Simulation summary

Formula	Symmetry	Theory	Result
hexagonal Ba2Sr3Al5Ge	P-6m2	DFT (r2SCAN)	unscreened intraband plasma energy 2.13 eV; smallest principal Drude plasma energy ħω_p 1.56 eV; lowest plasmon frequency 10.46 eV; solar-weighted absorptance of an optically thick sample 46 %; visible light transmission (VLT) through a 10 nm film 25 %; hyperbolic spectral bandwidth Δ(ħω) 0.00 eV
monoclinic Eu2(C4O4)2(C2O4)·4H2O	P21/c	r²SCAN+rVV10	mean Bader charge on europium atoms 2.18 e; mean Bader charge on hydrogen atoms 0.63 e; mean Bader charge on carbon atoms 1.07 e; mean Bader charge on oxygen atoms -1.26 e
monoclinic Rb3Ba2PaO6	C2/m	r²SCAN+SOC	r2SCAN E_g w/ SOC 3.45 eV
monoclinic Na2PuHf2Se6	C2/m	r²SCAN+rVV10	nearest-neighbour Hf–Se distance 2.69 Å; nearest-neighbour Pu–Se distance 2.90 Å; nearest-neighbour Na–Se distance 2.91 Å